Q: What does GGA-PBE give for a 2D form of ReSSe?
A: The electronic density of states near the Fermi level (within about 0.2 eV) is 0.300 states/eV per atom.

Task: estimate the GGA-PBEsol result for Cu6Pt in R-3m (2.5 GPa).
Answer: electronic density of states near the Fermi level (within about 0.2 eV) 0.323 states/eV per atom

Task: estimate the r²SCAN result for NbMo3 in Cmmm.
Answer: electronic density of states near the Fermi level (within about 0.2 eV) 0.475 states/eV per atom and average Fermi velocity 7.085 10⁵ m/s

Task: estimate the r²SCAN result for Si4GeSn3 in R3m.
Answer: electronic density of states near the Fermi level (within about 0.2 eV) 0.144 states/eV per atom

Task: estimate the GGA-PBE result for κ-AlFe3C (under biaxial strain of -0.75% in the (110) plane).
Answer: electronic density of states near the Fermi level (within about 0.2 eV) 1.076 states/eV per atom, electron spin polarization in an energy window around EF -40.70 % and maximum local spin moment 0.927 μ_B

Q: What does r²SCAN give for antiperovskite Co3SnC in Pm-3m (-2.4% biaxial strain in the (001) plane)?
A: The electronic density of states near the Fermi level (within about 0.2 eV) is 0.416 states/eV per atom, the electron spin polarization in an energy window around EF is -37.36 % and the maximum local spin moment is 1.024 μ_B.

Q: What does r²SCAN give for IrPdNi2Si4 in Pm?
A: The electronic density of states near the Fermi level (within about 0.2 eV) is 0.226 states/eV per atom.

Q: What does r²SCAN give for Cr2ThB6 in Immm (uniaxial [001] strain of -2%)?
A: The electronic density of states near the Fermi level (within about 0.2 eV) is 0.317 states/eV per atom, the E(ε) − E(0) is 6.362 meV per atom and the uniaxial stress (tension positive) is -10.89 GPa.

Q: What does r²SCAN+rVV10 give for In2O in Pn-3m?
A: The electronic density of states near the Fermi level (within about 0.2 eV) is 0.439 states/eV per atom, the c11 is 89.84 GPa, the c12 is 53.84 GPa and the c44 is -9.38 GPa.

Task: estimate the PBE+D4 result for AuLi2As in Fm-3m.
Answer: electronic density of states near the Fermi level (within about 0.2 eV) 0.295 states/eV per atom and average Fermi velocity 9.235 10⁵ m/s

Q: What does GGA-PBEsol give for TiLaO2S in P4/mmm?
A: The electronic density of states near the Fermi level (within about 0.2 eV) is 0.373 states/eV per atom.

Q: What does PBE+D3(BJ) give for VBiS4 in P-6m2 (uniaxial [1-100] strain of +2.4%)?
A: The electronic density of states near the Fermi level (within about 0.2 eV) is 0.760 states/eV per atom, the electron spin polarization in an energy window around EF is -18.02 %, the maximum local spin moment is 0.761 μ_B, the E(ε) − E(0) is 2.925 meV per atom and the uniaxial stress (tension positive) is 1.861 GPa.

Task: estimate the GGA-PBEsol result for Ni2CoMn in Pmmm (uniaxial [010] strain of +1.5%).
Answer: electronic density of states near the Fermi level (within about 0.2 eV) 1.062 states/eV per atom, average Fermi velocity 2.446 10⁵ m/s, electron spin polarization in an energy window around EF -7.55 % and maximum local spin moment 2.894 μ_B

Q: What does GGA-PBEsol give for HfZr3N4 in Pm-3m?
A: The electronic density of states near the Fermi level (within about 0.2 eV) is 0.322 states/eV per atom, the polycrystalline shear modulus in the Voigt-Reuss-Hill approximation is 165.0 GPa, the Hill-averaged Young's modulus is 412.7 GPa, the c11 is 615.6 GPa, the c12 is 105.8 GPa and the c44 is 122.4 GPa.

Task: estimate the WC result for gamma AlTi.
Answer: electronic density of states near the Fermi level (within about 0.2 eV) 0.911 states/eV per atom and average Fermi velocity 3.667 10⁵ m/s

Q: What does WC give for Au2PdNiSi4 in Pm?
A: The electronic density of states near the Fermi level (within about 0.2 eV) is 0.374 states/eV per atom.